First-principles data

When Ca<sub>3</sub>BiAs (space group Pmmn) is calculated with r²SCAN+rVV10 and r²SCAN, the strongest infrared line is 178 cm-1, the strongest infrared line's intensity is 454 km/mol, the total infrared intensity is 1604 km/mol and the highest polar longitudinal frequency is 256 cm-1. We ran r²SCAN+U and HSE06 on CaAg2CoF6 (space group P21/c) and found that its strongest infrared line is 399 cm-1, its strongest infrared line's intensity is 335 km/mol, its total infrared intensity is 2250 km/mol and its highest polar longitudinal frequency is 487 cm-1. When InAlSeS<sub>2</sub> (space group Cmc2<sub>1</sub>) is calculated with r²SCAN+rVV10 and r²SCAN, the strongest infrared line is 472 cm-1, the strongest infrared line's intensity is 572 km/mol, the total infrared intensity is 1985 km/mol and the highest polar longitudinal frequency is 517 cm-1. We ran DFT-r2SCAN on potassium hexahydroxoplumbate(IV) (space group R-3) and found that its strongest infrared line is 3425 cm-1, its strongest infrared line's intensity is 4745 km/mol, its total infrared intensity is 11624 km/mol and its highest polar longitudinal frequency is 3521 cm-1. We ran DFT-r2SCAN on CaAu<sub>2</sub>S<sub>2</sub> (space group I4<sub>1</sub>/amd) and found that its strongest infrared line is 158 cm-1, its strongest infrared line's intensity is 387 km/mol, its total infrared intensity is 1214 km/mol and its highest polar longitudinal frequency is 378 cm-1. When Ca5Sn2As6 (space group Pbam) is calculated with r²SCAN+rVV10 and r²SCAN, the strongest infrared line is 186 cm-1, the strongest infrared line's intensity is 847 km/mol, the total infrared intensity is 4396 km/mol and the highest polar longitudinal frequency is 258 cm-1. We ran DFT-r2SCAN on CaAg<sub>2</sub>SiS<sub>4</sub> (space group I222) and found that its strongest infrared line is 504 cm-1, its strongest infrared line's intensity is 600 km/mol, its total infrared intensity is 2907 km/mol and its highest polar longitudinal frequency is 534 cm-1. We ran r²SCAN+rVV10 and r²SCAN on Ba<sub>4</sub>Te<sub>3</sub>Se (space group Cmmm) and found that its strongest infrared line is 95 cm-1, its strongest infrared line's intensity is 229 km/mol, its total infrared intensity is 1231 km/mol and its highest polar longitudinal frequency is 150 cm-1. When Gd3NbO7 (space group Pnma) is calculated with r²SCAN and HSE06, the strongest infrared line is 236 cm-1, the strongest infrared line's intensity is 2430 km/mol, the total infrared intensity is 13349 km/mol and the highest polar longitudinal frequency is 874 cm-1. When CeHf<sub>7</sub>O<sub>16</sub> (space group P1) is calculated with DFT-r2SCAN, the strongest infrared line is 357 cm-1, the strongest infrared line's intensity is 3469 km/mol, the total infrared intensity is 25895 km/mol and the highest polar longitudinal frequency is 768 cm-1. When Sc2GeTe4 (space group C2/m) is calculated with r²SCAN+rVV10 and r²SCAN, the strongest infrared line is 176 cm-1, the strongest infrared line's intensity is 1163 km/mol, the total infrared intensity is 4359 km/mol and the highest polar longitudinal frequency is 259 cm-1. We ran DFT-r2SCAN on MgCd<sub>7</sub>O<sub>8</sub> (space group P3m1) and found that its strongest infrared line is 367 cm-1, its strongest infrared line's intensity is 3314 km/mol, its total infrared intensity is 8754 km/mol and its highest polar longitudinal frequency is 532 cm-1. We ran r²SCAN+rVV10 and r²SCAN on ErSCl (space group Pmmn) and found that its strongest infrared line is 250 cm-1, its strongest infrared line's intensity is 468 km/mol, its total infrared intensity is 985 km/mol and its highest polar longitudinal frequency is 358 cm-1. We ran r²SCAN+rVV10 and r²SCAN on P<sub>2</sub>TeO<sub>6</sub>F<sub>2</sub> (space group P-3) and found that its strongest infrared line is 996 cm-1, its strongest infrared line's intensity is 7110 km/mol, its total infrared intensity is 11814 km/mol and its highest polar longitudinal frequency is 1182 cm-1. We ran PBEsol+U on AuCrS2 (space group R-3m) and found that its strongest infrared line is 367 cm-1, its strongest infrared line's intensity is 336 km/mol, its total infrared intensity is 368 km/mol and its highest polar longitudinal frequency is 435 cm-1. We ran DFT-r2SCAN on MgTiNi<sub>2</sub>Sb<sub>2</sub> (space group I-42d) and found that its strongest infrared line is 252 cm-1, its strongest infrared line's intensity is 637 km/mol, its total infrared intensity is 1978 km/mol and its highest polar longitudinal frequency is 288 cm-1. We ran r²SCAN+rVV10 and r²SCAN on CuScTe<sub>2</sub> (space group C2/m) and found that its strongest infrared line is 176 cm-1, its strongest infrared line's intensity is 511 km/mol, its total infrared intensity is 1303 km/mol and its highest polar longitudinal frequency is 253 cm-1. We ran DFT-r2SCAN on brookite (titanium dioxide) and found that its strongest infrared line is 217 cm-1, its strongest infrared line's intensity is 1589 km/mol, its total infrared intensity is 6792 km/mol and its highest polar longitudinal frequency is 872 cm-1. When Nd<sub>2</sub>TeS<sub>2</sub> (space group P-3m1) is calculated with r²SCAN+rVV10 and r²SCAN, the strongest infrared line is 246 cm-1, the strongest infrared line's intensity is 1352 km/mol, the total infrared intensity is 2190 km/mol and the highest polar longitudinal frequency is 310 cm-1. When monoclinic wolframite-type CuWO4 (space group P2/c) is calculated with PBEsol+U, the strongest infrared line is 755 cm-1, the strongest infrared line's intensity is 1499 km/mol, the total infrared intensity is 6441 km/mol and the highest polar longitudinal frequency is 924 cm-1. When TiGeVO6 (space group P42nm) is calculated with r²SCAN+U and HSE06, the strongest infrared line is 212 cm-1, the strongest infrared line's intensity is 3982 km/mol, the total infrared intensity is 16029 km/mol and the highest polar longitudinal frequency is 847 cm-1. When KAg<sub>3</sub>Se<sub>2</sub> (space group C2/m) is calculated with DFT-r2SCAN, the strongest infrared line is 104 cm-1, the strongest infrared line's intensity is 179 km/mol, the total infrared intensity is 652 km/mol and the highest polar longitudinal frequency is 171 cm-1. When neodymium oxybromide (space group P4/nmm) is calculated with DFT-r2SCAN, the strongest infrared line is 351 cm-1, the strongest infrared line's intensity is 1245 km/mol, the total infrared intensity is 1688 km/mol and the highest polar longitudinal frequency is 558 cm-1. We ran r²SCAN and HSE06 on Cu<sub>5</sub>O<sub>2</sub>(PO<sub>4</sub>)<sub>2</sub> (space group P-1) and found that its strongest infrared line is 1124 cm-1, its strongest infrared line's intensity is 2149 km/mol, its total infrared intensity is 10046 km/mol and its highest polar longitudinal frequency is 1197 cm-1. We ran r²SCAN+rVV10 and r²SCAN on In<sub>2</sub>AlSb<sub>3</sub> (space group I-4m2) and found that its strongest infrared line is 292 cm-1, its strongest infrared line's intensity is 403 km/mol, its total infrared intensity is 953 km/mol and its highest polar longitudinal frequency is 316 cm-1. We ran r²SCAN and HSE06 on BaSrRu<sub>2</sub>O<sub>8</sub> (space group R-3) and found that its strongest infrared line is 766 cm-1, its strongest infrared line's intensity is 2972 km/mol, its total infrared intensity is 5644 km/mol and its highest polar longitudinal frequency is 845 cm-1. We ran DFT-r2SCAN on BiGaO2S (space group P4mm) and found that its strongest infrared line is 305 cm-1, its strongest infrared line's intensity is 1989 km/mol, its total infrared intensity is 4592 km/mol and its highest polar longitudinal frequency is 524 cm-1. When MoSb<sub>4</sub>O<sub>12</sub> (space group I4/mmm) is calculated with r²SCAN+U and HSE06, the strongest infrared line is 728 cm-1, the strongest infrared line's intensity is 3225 km/mol, the total infrared intensity is 14355 km/mol and the highest polar longitudinal frequency is 896 cm-1. When CdMoO2(PO4) (space group P21/c) is calculated with r²SCAN+U and HSE06, the strongest infrared line is 928 cm-1, the strongest infrared line's intensity is 1234 km/mol, the total infrared intensity is 8171 km/mol and the highest polar longitudinal frequency is 1180 cm-1. We ran r²SCAN+rVV10 and r²SCAN on BaAgBiTe3 (space group P21/m) and found that its strongest infrared line is 90 cm-1, its strongest infrared line's intensity is 397 km/mol, its total infrared intensity is 1387 km/mol and its highest polar longitudinal frequency is 144 cm-1. When GaAl<sub>3</sub>O<sub>6</sub> (space group P-1) is calculated with DFT-r2SCAN, the strongest infrared line is 623 cm-1, the strongest infrared line's intensity is 1392 km/mol, the total infrared intensity is 7372 km/mol and the highest polar longitudinal frequency is 911 cm-1. When fergusonite terbium tantalate is calculated with DFT-r2SCAN, the strongest infrared line is 550 cm-1, the strongest infrared line's intensity is 1291 km/mol, the total infrared intensity is 5852 km/mol and the highest polar longitudinal frequency is 834 cm-1.